r2SCAN+rVV10 gives YCeK<sub>2</sub>Se<sub>4</sub> (space group P2/m) a ΔE<sub>f</sub> of -2.04 eV atom⁻¹.
r2SCAN shifted to the HSE06 gap predicts that NpBi<sub>2</sub>CeO<sub>8</sub> (space group P-1) has a RI at 589 nm (vibration direction 49° from a) of 2.63, a 589 nm refractive index along an indicatrix axis inclined at 46° to b of 2.86 and a RI at 589 nm (vibration direction 41° from a) of 3.48.
r2SCAN shifted to the HSE06 gap gives Ba6Er2Ga4O15 (space group P2/c) a static index of refraction (electronic only) of 1.87, an electronic contribution to the dielectric constant of 3.49, an index of refraction n for 589 nm light of 1.90, a static electronic birefringence of 0.026, a birefringence (λ = 589 nm) of 0.027 and an Abbe coefficient of 43.
DFT (r2SCAN) gives NiLaSi<sub>2</sub> (space group Cmmm) a reflectance at a wavelength of 450 nm of 46 %, a reflectance at a wavelength of 550 nm of 53 %, a reflectance at a wavelength of 633 nm of 54 % and a reflectance at a wavelength of 650 nm of 53 %.
r2SCAN+U gives NpRhO<sub>4</sub> (space group I4<sub>1</sub>md) a number of electrons in occupied 4d states per Rh atom of 7.2, a Rh 4d-band center vs. VBM (occupied states) of -2.42 eV, a number of electrons in occupied 6d states per Np atom of 1.5, a Np 6d-band center vs. VBM (occupied states) of -4.75 eV, a number of electrons in occupied 5f states per Np atom of 3.7 and a Np 5f-band center vs. VBM (occupied states) of -1.65 eV.
DFT (r2SCAN) predicts that Ni<sub>2</sub>LaCaAs<sub>2</sub> (space group P-3m1) has an EFG tensor eigenvalue V<sub>zz</sub> for As of -3.84 ×10²¹ V/m², a η of the EFG at As of 0.00, an absolute value of eQV_zz/h at the arsenic nucleus of 28.9 MHz and a frequency of the uppermost As NQR line of 14.4 MHz.
DFT (r2SCAN) predicts that Al2TiO5 (space group Cmc21) has an average Bader volume of Al of 3.3 Å3, an average Bader volume of Ti of 6.9 Å3 and an average Bader volume of O of 13.6 Å3.
DFT (r2SCAN) gives Ga<sub>3</sub>In<sub>2</sub>Ca<sub>3</sub> (space group Cmcm) a number of electrons in occupied 4p states per Ga atom of 2.7 and an occupied Ga 4p band centre relative to E<sub>F</sub> of -2.31 eV.
DFT (r2SCAN) gives Al<sub>4</sub>CoFe<sub>3</sub> (space group P4/mmm) a G of 99.0 GPa, an E of 242 GPa, a Poisson's ratio of 0.22, a calculated density of 5.66 g/cm³, a hydrostatic bulk modulus of 144 GPa and an A^U of 0.33.
DFT (r2SCAN) gives Ni<sub>2</sub>LuB<sub>2</sub>C (space group I4/mmm) an EFG tensor eigenvalue V<sub>zz</sub> for Lu of 16.5 ×10²¹ V/m², a η of the EFG at Lu of 0.00, an absolute value of eQV_zz/h at the lutetium nucleus of 1391 MHz, a frequency of the uppermost Lu NQR line of 298 MHz, an EFG tensor eigenvalue V<sub>zz</sub> for Ni of 2.32 ×10²¹ V/m² and a η of the EFG at Ni of 0.00.
r2SCAN+U predicts that β-VO<sub>5</sub>S has a B/G ratio of 1.41, a speed of sound (longitudinal) of 6.11 km/s, a shear-wave speed c<sub>s</sub> of 3.69 km/s, an average speed of sound of 4.08 km/s, a Θ<sub>D</sub> of 534 K and a minimal lattice thermal conductivity (k<sub>min</sub>) of 1.5 W/m-K.
DFT (r2SCAN) predicts that PdBaIO<sub>6</sub> (space group C2) has a m*<sub>DOS</sub> (electrons) of 5.3 m₀, an effective DOS N<sub>c</sub> (T = 300 K) of 3e+20 cm^-3, an energy difference from the first conduction band to the next with the same spin of 0.20 eV, an effective mass of a hole (m*<sub>h</sub>) of 18 m₀, a hole density-of-states effective mass of 14 m₀ and a valence-band effective DOS at 300 K of 1.3e+21 cm^-3.